Computed values

Q: What does DD-PBE0 on HSE06 geometries give for Fe on Ge's site in diamond-cubic Ge in Fd-3m (at the measured lattice, charge -2, spin 2, about D2d symmetry, nucleus: Ge with 4 Ge at 2.44 to 2.45 Å, 7.99 Å from the atom with the most spin, mean of 4 alike) (remark: the isotropic part lacks core polarization)?
A: The isotropic ⁷³Ge hyperfine constant is -1.11 MHz and the anisotropic ⁷³Ge hyperfine coupling constant b (A∥ = a + 2b) is -0.05 MHz.